Computed values

According to DFT (r2SCAN), Na2CaP4O12 (space group P4/nbm) (at 600 K) has a cubic-to-harmonic force ratio in percent at classical thermal displacements of 18, a Γ<sub>4ph</sub> as a percentage of Γ<sub>total</sub> for heat-carrying phonons of 20 and a percentage contribution of tunneling to thermal conductivity of 37.
At the r²SCAN+U level, MoMg<sub>2</sub>O<sub>4</sub> (space group P4<sub>1</sub>22, #91) shows an rms thermal displacement of Mg atoms parallel to c at 298 K of 0.075 angstrom, a Mg RMS displacement ⊥ c at 298 K of 0.071 angstrom, an rms thermal displacement of Mo atoms parallel to c at 298 K of 0.058 angstrom, a Mo RMS displacement ⊥ c at 298 K of 0.061 angstrom, an rms thermal displacement of O atoms parallel to c at 298 K of 0.074 angstrom and an O RMS displacement ⊥ c at 298 K of 0.072 angstrom.
According to DFT (r2SCAN), CuLa<sub>2</sub>Sb<sub>4</sub> (space group P-4m2, #115) has a superconducting gap parameter Δ of 0.022 meV, a London penetration length of 50 nm, a SC coherence length (ξ) of 5500 nm, an electronic specific heat coefficient γ including electron-phonon enhancement of 8.3 mJ/(K² mol of formula units), a Fermi-level density of states g(E<sub>F</sub>) summed over spin of 0.36 per eV per atom and a Drude plasma energy of 4.6 eV.
According to r²SCAN+rVV10, Cs2Rb3KI6 (space group C2/m) has an energy above the convex hull of 22 meV atom⁻¹, a cohesive energy of 2.86 eV atom⁻¹, a density ρ of 3.63 g/cm^3 and a spin-orbit-corrected formation energy per atom of -1.703 eV atom⁻¹.
According to DFT (r2SCAN), pyrochlore Ta<sub>2</sub>Ca<sub>2</sub>O<sub>7</sub> has a hole Fröhlich mass of 2.3 mₑ and an electron Fröhlich mass of 0.79 mₑ.
According to DFT (r2SCAN), Sr<sub>2</sub>NF (space group Fd-3m, #227) has a high-frequency dielectric constant ε<sub>∞</sub> of 4.29, an ionic dielectric constant of 16.7, a RI of 2.07, an optical birefringence of 0.000, a below-gap reflectance of 0.122 and an electronic polarizability of 9.41 Å³ per formula unit.
According to DFT (r2SCAN), ThP2O7 (space group Pa-3) has an elastic bulk modulus of 115 GPa.
At the DFT (r2SCAN) level, chalcopyrite SnZnP<sub>2</sub> shows a highest polar LO phonon frequency of 360 cm⁻¹.
At the DFT (r2SCAN) level, Y<sub>13</sub>La<sub>3</sub>O<sub>24</sub> (space group P1, #1) shows a highest polar LO phonon frequency of 605 cm⁻¹.
According to DFT (r2SCAN), BaSnF6 (space group R-3) has a constant-volume specific heat (Cv, 298 K) of 0.460 J/(g K).
According to HSE06 + SOC, holes in the valence band of Cd<sub>2</sub>GeAs<sub>4</sub> (space group Pnma, #62) has a thermopower at 600 K for a doping level of 1e+18 cm⁻³ of 498 μV K⁻¹, a thermopower at 600 K for a doping level of 1e+19 cm⁻³ of 308 μV K⁻¹, a thermopower at 600 K for a doping level of 1e+20 cm⁻³ of 145 μV K⁻¹ and a thermopower at 600 K for a doping level of 1e+21 cm⁻³ of 69 μV K⁻¹.
At the DFT (r2SCAN) level, Nb<sub>2</sub>O<sub>3</sub> (space group R-3, #148) shows an rms thermal displacement of Nb atoms parallel to c at 298 K of 0.053 angstrom, a Nb RMS displacement ⊥ c at 298 K of 0.054 angstrom, an rms thermal displacement of O atoms parallel to c at 298 K of 0.074 angstrom and an O RMS displacement ⊥ c at 298 K of 0.073 angstrom.